{"formula": "NbFe6Ge6", "sg": "P6/mmm, No. 191", "xc": "r2SCAN meta-GGA", "mean Bader charge (Nb) [e]": 1.06, "mean Bader charge (Fe) [e]": 0.16, "mean Bader charge (Ge) [e]": -0.34}